First-principles data

| formula | symmetry | case | functional | remark | result |
|---|---|---|---|---|---|
| MnHfB | P-62m, no. 189 | - | GGA-PBEsol | - | mass per unit volume 11.31 g/cm³; mean NN distance 2.336 Å; lattice parameter a 6.162 Å; cell length c 3.273 Å; mean bond length between the Mn site and its 12 nearest neighbours 2.554 Å |
| Mn6SSe4Te | P3m1 | - | r²SCAN | - | magnetization M 2.5 μB/atom |
| HfMoSi2C4 | P3m1 | -2% biaxial strain in the (0001) plane | GGA-PBE | - | E(ε) − E(0) 12.15 meV/atom; direction-averaged in-plane stress σip (positive for tension) -7.941 GPa |
| PbSiCSn | P3m1 | - | GGA-PBEsol | doubtful: the average over energy may be far from the value at the Fermi level itself, and can even change the other way | average DOS within approximately ±0.2 eV of the Fermi level 0.290 states/eV per atom |